Q: What does HSE06 give for the Ca–vacancy complex (Ca<sub>Zr</sub>–V<sub>O</sub>) in monoclinic zirconia (charge -1, spin 1/2, on the O site with 3 Zr at a mean 2.09 Å, about C1 symmetry, nucleus: O with 4 Zr at 2.10 to 2.27 Å, 4.97 Å from the atom with the most spin)?
A: The smallest-magnitude principal value of the ¹⁷O hyperfine tensor is -5.29 MHz, the principal component of A(¹⁷O) with the second-largest magnitude is -5.41 MHz, the largest-magnitude principal value of the ¹⁷O hyperfine tensor is -9.25 MHz and the core-polarization contribution to the ¹⁷O isotropic hyperfine coupling constant is 0.71 MHz.

Q: What does HSE06 give for N on O's site next to Na on Mg's site in MgO (space group Fm-3m) (charge -1, spin 1/2, about C4v symmetry, nucleus: O with 5 Mg at 2.00 to 2.09 Å and 1 Na at 2.22 Å, 3.11 Å from the atom with the most spin, mean of 4 alike)?
A: The smallest-magnitude principal value of the ¹⁷O hyperfine tensor is -0.74 MHz, the principal component of A(¹⁷O) with the second-largest magnitude is -0.75 MHz, the largest-magnitude principal value of the ¹⁷O hyperfine tensor is -6.92 MHz and the core-polarization contribution to the ¹⁷O isotropic hyperfine coupling constant is 1.47 MHz.

Task: estimate the HSE06 result for the Fe–Mg complex (Fe<sub>Ga</sub>–Mg<sub>Ga</sub>) in beta-gallium oxide (space group C2/m) (charge -1, spin 5/2, on the Ga site with 6 O at a mean 2.00 Å and the Ga site with 6 O at a mean 2.00 Å, about C1 symmetry, nucleus: O with 2 Ga at 1.83 to 1.93 Å and 1 Fe at 1.99 Å, 1.99 Å from the atom with the most spin).
Answer: smallest-magnitude principal value of the ¹⁷O hyperfine tensor -9.35 MHz, principal component of A(¹⁷O) with the second-largest magnitude -11.6 MHz, largest-magnitude principal value of the ¹⁷O hyperfine tensor -18.0 MHz and core-polarization contribution to the ¹⁷O isotropic hyperfine coupling constant 3.01 MHz

Q: What does HSE06 give for the F–N complex (F<sub>O</sub>–N<sub>O</sub>) in corundum (alumina) (charge -1, spin 1/2, about C1 symmetry, nucleus: O with 4 Al at 1.86 to 1.90 Å, 1.87 Å from the atom with the most spin) (remark: this charge is never the stable one)?
A: The smallest-magnitude principal value of the ¹⁷O hyperfine tensor is -101 MHz, the principal component of A(¹⁷O) with the second-largest magnitude is -102 MHz, the largest-magnitude principal value of the ¹⁷O hyperfine tensor is -122 MHz and the core-polarization contribution to the ¹⁷O isotropic hyperfine coupling constant is 3.35 MHz.

Task: estimate the HSE06 result for the La–H complex (La<sub>Hf</sub>–H<sub>i</sub>) in zircon-type hafnium silicate (charge +1, spin 1/2, about C1 symmetry, nucleus: O with 1 Si at 1.60 Å, 1 Hf at 2.12 Å and 1 La at 2.40 Å, 2.41 Å from the atom with the most spin) (remark: the defect's images may have set the spin's place).
Answer: smallest-magnitude principal value of the ¹⁷O hyperfine tensor 8.85 MHz, principal component of A(¹⁷O) with the second-largest magnitude 9.02 MHz, largest-magnitude principal value of the ¹⁷O hyperfine tensor -34.7 MHz and core-polarization contribution to the ¹⁷O isotropic hyperfine coupling constant 12.2 MHz

Q: What does HSE06 give for the F–Lu complex (F<sub>O</sub>–Lu<sub>Hf</sub>) in monoclinic hafnium oxide (space group P2<sub>1</sub>/c) (charge +1, spin 1/2, on the O site with 3 Hf at a mean 2.08 Å, about C1 symmetry, nucleus: O with 2 Hf at 2.13 to 2.15 Å and 1 Lu at 2.38 Å, with the most spin)?
A: The smallest-magnitude principal value of the ¹⁷O hyperfine tensor is 66.0 MHz, the principal component of A(¹⁷O) with the second-largest magnitude is 66.6 MHz, the largest-magnitude principal value of the ¹⁷O hyperfine tensor is -272 MHz and the core-polarization contribution to the ¹⁷O isotropic hyperfine coupling constant is 95.7 MHz.

Task: estimate the HSE06 result for the F–Hf complex (F<sub>O</sub>–Hf<sub>Y</sub>) in bixbyite yttrium oxide (charge -2, spin 1, on the Y site with 6 O at a mean 2.28 Å, about C1 symmetry, nucleus: O with 4 Y at 2.21 to 2.32 Å, 2.23 Å from the atom with the most spin).
Answer: smallest-magnitude principal value of the ¹⁷O hyperfine tensor -6.03 MHz, principal component of A(¹⁷O) with the second-largest magnitude -6.43 MHz, largest-magnitude principal value of the ¹⁷O hyperfine tensor -11.8 MHz and core-polarization contribution to the ¹⁷O isotropic hyperfine coupling constant 1.19 MHz

Task: estimate the HSE06 result for the La–Ti complex (La<sub>Zr</sub>–Ti<sub>Hf</sub>) in ordered Hf<sub>0.5</sub>Zr<sub>0.5</sub>O<sub>2</sub> (space group Pc) (polar orthorhombic phase, Hf and Zr in alternate (001) planes, charge 0, spin 1/2, about C1 symmetry, nucleus: O with 1 Ti at 1.92 Å, 1 O at 2.13 Å, 1 Zr at 2.13 Å and 1 La at 2.39 Å, 2.13 Å from the atom with the most spin) (remark: a lower, rearranged state exists).
Answer: smallest-magnitude principal value of the ¹⁷O hyperfine tensor 9.20 MHz, principal component of A(¹⁷O) with the second-largest magnitude 9.73 MHz, largest-magnitude principal value of the ¹⁷O hyperfine tensor -189 MHz and core-polarization contribution to the ¹⁷O isotropic hyperfine coupling constant 57.5 MHz

Q: What does HSE06 give for Re on Zn's site in wurtzite ZnO (space group P63mc) (charge +3, spin 1, about C3v symmetry, nucleus: O with 4 Zn at 1.93 to 1.99 Å, 3.99 Å from the atom with the most spin, mean of 6 alike)?
A: The smallest-magnitude principal value of the ¹⁷O hyperfine tensor is -0.91 MHz, the principal component of A(¹⁷O) with the second-largest magnitude is -0.99 MHz, the largest-magnitude principal value of the ¹⁷O hyperfine tensor is -1.89 MHz and the core-polarization contribution to the ¹⁷O isotropic hyperfine coupling constant is 0.15 MHz.

Q: What does HSE06 give for Y on Ge's site in α-quartz GeO2 (space group P3121) (charge 0, spin 1/2, about C1 symmetry, nucleus: O with 1 Ge at 1.70 Å and 1 Y at 2.08 Å, 2.87 Å from the atom with the most spin) (remark: a lower, rearranged state exists)?
A: The smallest-magnitude principal value of the ¹⁷O hyperfine tensor is -1.86 MHz, the principal component of A(¹⁷O) with the second-largest magnitude is -1.98 MHz, the largest-magnitude principal value of the ¹⁷O hyperfine tensor is -26.7 MHz and the core-polarization contribution to the ¹⁷O isotropic hyperfine coupling constant is 6.84 MHz.

Task: estimate the HSE06 result for the Sn–Li complex (Sn<sub>Si</sub>–Li<sub>i</sub>) in low quartz (silica) (charge 0, spin 1/2, about C1 symmetry, nucleus: O with 1 Si at 1.59 Å and 1 Sn at 1.97 Å, 1.97 Å from the atom with the most spin).
Answer: smallest-magnitude principal value of the ¹⁷O hyperfine tensor -92.0 MHz, principal component of A(¹⁷O) with the second-largest magnitude -92.3 MHz, largest-magnitude principal value of the ¹⁷O hyperfine tensor -159 MHz and core-polarization contribution to the ¹⁷O isotropic hyperfine coupling constant 17.0 MHz

Task: estimate the HSE06 result for a substitutional C impurity at the O site in rutile tin dioxide (space group P4<sub>2</sub>/mnm) (charge +3, spin 1/2, about C1 symmetry, nucleus: O with 1 C at 1.38 Å and 2 Sn at 2.25 to 2.29 Å, 1.38 Å from the atom with the most spin) (remark: this charge is never the stable one; a lower, rearranged state exists).
Answer: smallest-magnitude principal value of the ¹⁷O hyperfine tensor 4.00 MHz, principal component of A(¹⁷O) with the second-largest magnitude 4.79 MHz, largest-magnitude principal value of the ¹⁷O hyperfine tensor -20.9 MHz and core-polarization contribution to the ¹⁷O isotropic hyperfine coupling constant 5.36 MHz

Q: What does HSE06 give for the H–H complex (H<sub>i</sub>–H<sub>i</sub>) in zircon-type ZrSiO<sub>4</sub> (charge +1, spin 1/2, about C1 symmetry, nucleus: O with 1 Si at 1.61 Å and 2 Zr at 2.16 to 2.21 Å, 2.16 Å from the atom with the most spin) (remark: this charge is never the stable one)?
A: The smallest-magnitude principal value of the ¹⁷O hyperfine tensor is -2.45 MHz, the principal component of A(¹⁷O) with the second-largest magnitude is 4.17 MHz, the largest-magnitude principal value of the ¹⁷O hyperfine tensor is 4.62 MHz and the core-polarization contribution to the ¹⁷O isotropic hyperfine coupling constant is 0.99 MHz.